Calculated properties

hybrid DFT (HSE06) run on Y₅Ir₂Sb (space group I4/mcm, no. 140), lanthanum on the yttrium site (La_Y) (3-fold site), 5% La finished: density of states within about 0.4 eV of the Fermi level = 0.668 states/eV per atom
DFT (r2SCAN) run on Mg₄RhPd₂Au (space group R3̄m, no. 166), (112̄0) surface plane, 8.9 Å film finished: surface energy = 1.22 J/m²
DFT (r2SCAN) run on WAu5Zn2 (space group Fmmm) finished: density of states within about 0.4 eV of the Fermi level = 0.419 states/eV per atom
rVV10 run on W₂NCl₈ (space group P1̄, no. 2), bromine on the chlorine site (Br_Cl) (site 4 of 4), 1 in 24 finished: substitution energy = 0.36 eV
DFT-PBEsol run on Sn₃Sb₄ (space group P4̄3m, no. 215), neutral native tin interstitial (Snᵢ), 28-atom cell, Sb-rich finished: formation energy = 0.52 eV
DFT-PBEsol run on IrPd₈ (space group I4/mmm, no. 139) finished: elastic constant C33 = 280.4 GPa, elastic constant C44 = 93.91 GPa, Poisson's ratio (Hill average) = 0.359, longitudinal speed of sound in a polycrystal = 4.852 km/s, transverse speed of sound in a polycrystal = 2.272 km/s, elastic Debye temperature = 312.6 K
MACE-MPA-0 (machine-learned potential) run on MgSc₄Ir₂Cu (space group R3̄m, no. 166), neutral scandium-site vacancy (V_Sc) (next to 1 Cu, 4 Ir, 3 Mg and 6 Sc), 32-atom cell, from the pure elements finished: formation energy = 0.93 eV
DFT (r2SCAN) run on LiAg₃Lu₄Te₈ (space group P3̄m1, no. 164) finished: formation energy = -1.12 eV per atom
HISS+SOC run on MgY₂Ga₂ (space group P4/mbm, no. 127), (100) surface plane, 14.6 Å film finished: calculated band gap = 0.00 eV
vdW-DF3-opt2 run on CuAlTe2 (space group I-42d), Na substituting for Al, 1 in 8 (remark: doubtful: it includes the strain energy of another functional's geometry) finished: substitution energy = 0.76 eV
DFT (LDA) run on HfZr₃S₈ (space group R3̄m, no. 166) finished: volume = 21.6 Å³ per atom
r²SCAN+D3(BJ) run on Pd₃V₂S₈ (space group P3̄m1, no. 164), isolated sheet, 3 layers finished: cleavage energy = 0.49 J/m²